Simulation summary

GW (G0W0@PBE) predicts that vacancy-ordered double perovskite Rb2SnBr6 (space group Fm-3m) has a calculated band gap of 3.06 eV. DFT (PBE) gives HfSi3O8 (space group C2/m) (same cell size and shape as GeSi3O8) an electron effective mass of 0.83 m_e.